DFT results

PBEsol on HSE06 geometries run on GaN (gallium mononitride), interstitial iron atom (Feᵢ), charge +3, spin 5/2, about C3v symmetry, nucleus: Ga with 4 N at 1.84 to 2.15 Å and 1 Fe at 2.43 Å, 2.43 Å from the atom with the most spin, mean of 3 alike (remark: the isotropic part lacks core polarization) finished: isotropic ⁶⁹Ga hyperfine coupling a = -16.1 MHz, axial ⁶⁹Ga hyperfine coupling b (A∥ = a + 2b) = -0.70 MHz
DD-PBE0 on HSE06 geometries run on β-gallium sesquioxide in C2/m, fluorine at the oxygen position complexed with a gallium vacancy (F_{O}–V_{Ga}), charge -1, spin 1/2, on the Ga site with 4 O at a mean 1.84 Å and the O site with 3 Ga at a mean 1.91 Å, about Cs symmetry, nucleus: Ga with 4 O at 1.83 to 1.87 Å, 3.23 Å from the atom with the most spin, mean of 2 alike (remark: the isotropic part lacks core polarization) finished: isotropic ⁶⁹Ga hyperfine coupling a = -2.93 MHz, axial ⁶⁹Ga hyperfine coupling b (A∥ = a + 2b) = 0.42 MHz
r2SCAN on HSE06 geometries run on InGaZnO4 in P2/m, Li on Zn's site next to N on O's site, Ga and Zn ordered in rows, charge +1, spin 1/2, on the O site with 2 Ga and 2 Zn at a mean 2.03 Å, about C1 symmetry, nucleus: Ga with 3 O at 1.82 to 1.84 Å and 1 N at 1.90 Å, 1.9 Å from the atom with the most spin (remark: this charge is never the stable one; the isotropic part lacks core polarization; in a test radical the isotropic part was over 25% off the all-electron value) finished: isotropic ⁶⁹Ga hyperfine coupling a = -65.0 MHz, axial ⁶⁹Ga hyperfine coupling b (A∥ = a + 2b) = 2.76 MHz